Crystal; Symmetry; expt.; Functional; Remark; Calculated band gap [eV]
cobalt diselenide; C2/m; CoSe2 (phase not stated): band gap = 0 eV (a metal, no gap); HSE06; -; 0.00
LiGd₂IrO₆; P2₁/c; -; HSE06; -; 1.22
RaZnO₂; P3₁21; -; r2SCAN; -; 2.37
MnNb₃Te₆; P6₃22; -; HSE06; -; 0.00
Ni3TiSb2(PO4)6; R3; -; HSE06; -; 2.47
C₁₁H₁₄ClN₃O₃S; P1̄; -; r2SCAN+rVV10; -; 1.98
RbAgPuS3; Cmcm; -; HSE06; -; 1.42
V2FeCo2; Cmc21; -; r2SCAN; -; 0.00
Ag₃CrBr₂F₆; P1̄; -; HSE06; -; 0.00
CsNaTe; P4/nmm; -; HSE06; -; 2.90
Tm(OH)2Cl; P21/m; -; HSE06; 4f levels left out; 6.27
Sr2AgTe3; Cmcm; -; r2SCAN+rVV10; -; 0.00
Ba₂RhPdSn₄; Amm2; -; r2SCAN; -; 0.00
Ba₂Pd₇; R3̄m; -; r2SCAN; -; 0.00
Hf2Ru5ZnB2; P4/mbm; -; r2SCAN; -; 0.00
MnPdO₄; P2₁/c; -; HSE06; -; 1.52
CoSbS; Pbca; band gap = 0.69 eV (undoped, from high-temperature resistivity, Arrhenius fit of resistivity); HSE06; -; 1.00
MnIrO₄; P2₁/c; -; HSE06; -; 0.96
YbInI₄; P2/m; -; HSE06; -; 0.00
Li₂MgSbS₄; Imma; -; HSE06; -; 0.00
MnHf3Te8; R-3m; -; HSE06; -; 0.00
Ra(OH)Br; Pnma; -; HSE06; -; 5.27
CsTl₂VSe₄; I4̄2m; -; HSE06; -; 2.40
C₁₆H₁₅NOS; P1; -; HSE06; -; 2.86